Simulation summary

We ran PBEsol on orthorhombic W-Fe compound WFe in Cmmm (remark: without LO-TO splitting) and found that its top zone-centre optical mode is 247 cm-1.